{"formula": "RhTe (10-10) grown on Sr2In2O5 (100)", "xc": "r2SCAN+rVV10", "shortest distance across [Å]": 1.97}
{"formula": "Ni2In3 (0001) grown on WSe2 (0001)", "xc": "r2SCAN+rVV10", "shortest distance across [Å]": 3.02, "interface dipole [eV]": 0.18}